Computed values

[r2SCAN meta-GGA] GdMgPt (P-62m): calculated electronic band gap Eg with SOC included = 0.00 eV
[r2SCAN+U] Am2TiO4 (I4/mmm): calculated electronic band gap Eg with SOC included = 0.00 eV
[r2SCAN meta-GGA] TaNi2P2 (P-3m1): calculated electronic band gap Eg with SOC included = 0.00 eV
[r2SCAN meta-GGA] Hf4TiZn3 (P4/mmm): calculated electronic band gap Eg with SOC included = 0.00 eV